DFT results

orthorhombic MnFePtPd (Cmmm); SevenNet-0 (machine-learned potential) (remark: doubtful: it relaxed to a cell whose proportions differ from the given one's by over 8%); volume 12.9 Å³ per atom
NiZnInSb (P3m1); DFT (r2SCAN); DOS near E_F (about ±0.2 eV) 0.369 states/eV per atom; average electron speed at the Fermi level 7.976 10⁵ m/s
hexagonal TaWS₄ (P6̄m2); r2SCAN+rVV10; DOS near E_F (about ±0.2 eV) 0.375 states/eV per atom
Rb3Cl2I (P-6m2), on the lattice of K3Cl2I; HSE06@PBE; theoretical minimum direct band gap 4.772 eV
ferroelectric LiNbO3 (R3c), at 3 GPa; DFT-PBEsol; min. optical phonon freq. at Γ (imag. as negative) 154.1 cm-1
rhombohedral LuIn₂GaO₆ (R3); SevenNet-l3i5 (machine-learned potential); volume 12.5 Å³ per atom
orthorhombic Ru₃IrO₈ (Cmmm), +2% biaxial strain in the (010) plane; DFT (r2SCAN); lattice strain Δd/d_0 of the (010) planes -0.952 %
tetragonal Ge₂CO₂ (I4̄m2), -1.6% biaxial strain in the (001) plane; PBE+D3(BJ); lattice strain Δd/d_0 of the (001) planes 2.344 %